reaction Ru(MeCp)2* → Ru(MeCp)* + (MeCp)* on Ru(0001) precovered with 1.3 (MeCp) per nm², simulation cell of 1.59 nm² in the surface plane by rev-vdW-DF2 (remark: DFT didn't follow the whole path) → Ru-C distance in the transition state (breaking bond) 2.21 Å, magnitude of the transition state's imaginary frequency (rigid slab) 108 cm-1, net Bader charge on the adsorbate in the transition state -0.31 e, zero-point correction to the forward barrier -0.10 eV